| crystal | space group | system | method | remark | result |
|---|---|---|---|---|---|
| ordered Ta0.5Nb0.5N | P3m1, trigonal | - | GGA-PBE | - | average DOS within approximately ±0.2 eV of the Fermi level 0.251 states/eV per atom; average Fermi velocity 3.506 10⁵ m/s |
| Ti2TaWRu4 | P4/mmm, tetragonal | - | TPSS | - | average DOS within approximately ±0.2 eV of the Fermi level 1.197 states/eV per atom |
| ZrCd2 | I4/mmm, tetragonal | cell parameters taken from ZrAg2 | SCAN | - | average DOS within approximately ±0.2 eV of the Fermi level 1.104 states/eV per atom; average Fermi velocity 3.138 10⁵ m/s |
| Sn2ZnTe3 | P-3m1, trigonal | - | rSCAN | doubtful | average DOS within approximately ±0.2 eV of the Fermi level 0.156 states/eV per atom |